First-principles data

AlB2-type NbB2 (P6/mmm)
functional: TASK
remark: not checked against measurements
ρλ along the a axis at constant λ: 6.24 ×10⁻¹⁶ Ω m²
ρ₀λ product along c (constant mean free path approximation): 5.88 ×10⁻¹⁶ Ω m²
direction-averaged ρ₀λ product (constant mean free path approximation): 6.12 ×10⁻¹⁶ Ω m²

Lu2 Ni3 Si5 (Ibam), r2SCAN structure, axes c < a < b
functional: r2SCAN
ρλ along the a axis at constant λ: 32.4 ×10⁻¹⁶ Ω m²
product of bulk resistivity and electron mean free path for current along b, with constant mean free path: 21.5 ×10⁻¹⁶ Ω m²
ρ₀λ product along c (constant mean free path approximation): 19.1 ×10⁻¹⁶ Ω m²
resistivity scaling figure of merit ρλ (constant-λ approximation, from orientation-averaged σ): 23.1 ×10⁻¹⁶ Ω m²

Au2 In1 Zr2 (P4/mbm), r2SCAN structure
functional: PBEsol
ρλ along the a axis at constant λ: 27.4 ×10⁻¹⁶ Ω m²
ρ₀λ product along c (constant mean free path approximation): 12.4 ×10⁻¹⁶ Ω m²
resistivity scaling figure of merit ρλ (constant-λ approximation, from orientation-averaged σ): 19.5 ×10⁻¹⁶ Ω m²

CaCu5-type SrPt5, r2SCAN structure
functional: PBEsol
ρλ along the a axis at constant λ: 15.0 ×10⁻¹⁶ Ω m²
ρ₀λ product along c (constant mean free path approximation): 9.47 ×10⁻¹⁶ Ω m²
resistivity scaling figure of merit ρλ (constant-λ approximation, from orientation-averaged σ): 12.5 ×10⁻¹⁶ Ω m²

Ge1 Li1 (I41/amd), r2SCAN structure
functional: LAK
ρλ along the a axis at constant λ: 17.1 ×10⁻¹⁶ Ω m²
ρ₀λ product along c (constant mean free path approximation): 21.1 ×10⁻¹⁶ Ω m²
resistivity scaling figure of merit ρλ (constant-λ approximation, from orientation-averaged σ): 18.2 ×10⁻¹⁶ Ω m²

TaNiGe (Pnma), r2SCAN structure, axes b < a < c
functional: LAK
ρλ along the a axis at constant λ: 14.0 ×10⁻¹⁶ Ω m²
product of bulk resistivity and electron mean free path for current along b, with constant mean free path: 22.7 ×10⁻¹⁶ Ω m²
ρ₀λ product along c (constant mean free path approximation): 24.4 ×10⁻¹⁶ Ω m²
resistivity scaling figure of merit ρλ (constant-λ approximation, from orientation-averaged σ): 19.2 ×10⁻¹⁶ Ω m²

Ca5 Si3 (I4/mcm), r2SCAN structure
functional: PBEsol
remark: the structure isn't fully relaxed
ρλ along the a axis at constant λ: 91.8 ×10⁻¹⁶ Ω m²
ρ₀λ product along c (constant mean free path approximation): 103 ×10⁻¹⁶ Ω m²
resistivity scaling figure of merit ρλ (constant-λ approximation, from orientation-averaged σ): 95.2 ×10⁻¹⁶ Ω m²

Na1 Sb1 Zn1 (P4/nmm), r2SCAN structure
functional: r²SCAN with spin–orbit coupling
remark: its Fermi surface is small, so slight doping could change this greatly; it has a gap, or nearly one, in some functional, so may be no metal
ρλ along the a axis at constant λ: 115 ×10⁻¹⁶ Ω m²
ρ₀λ product along c (constant mean free path approximation): 633 ×10⁻¹⁶ Ω m²
resistivity scaling figure of merit ρλ (constant-λ approximation, from orientation-averaged σ): 158 ×10⁻¹⁶ Ω m²

orthorhombic PdSi, r2SCAN structure, axes b < a < c
functional: r2SCAN
ρλ along the a axis at constant λ: 10.9 ×10⁻¹⁶ Ω m²
product of bulk resistivity and electron mean free path for current along b, with constant mean free path: 15.2 ×10⁻¹⁶ Ω m²
ρ₀λ product along c (constant mean free path approximation): 16.4 ×10⁻¹⁶ Ω m²
resistivity scaling figure of merit ρλ (constant-λ approximation, from orientation-averaged σ): 13.8 ×10⁻¹⁶ Ω m²

In2 La1 Pd1 (Cmcm), r2SCAN structure, axes a < c < b
functional: HSE06
ρλ along the a axis at constant λ: 18.7 ×10⁻¹⁶ Ω m²
product of bulk resistivity and electron mean free path for current along b, with constant mean free path: 16.6 ×10⁻¹⁶ Ω m²
ρ₀λ product along c (constant mean free path approximation): 18.1 ×10⁻¹⁶ Ω m²
resistivity scaling figure of merit ρλ (constant-λ approximation, from orientation-averaged σ): 17.8 ×10⁻¹⁶ Ω m²

B2 LuZn, r2SCAN structure
functional: r²SCAN with spin–orbit coupling
ρ₀λ product (constant mean free path approximation): 11.3 ×10⁻¹⁶ Ω m²

L21 ScNi2Sn, r2SCAN structure
functional: r²SCAN with spin–orbit coupling
ρ₀λ product (constant mean free path approximation): 13.0 ×10⁻¹⁶ Ω m²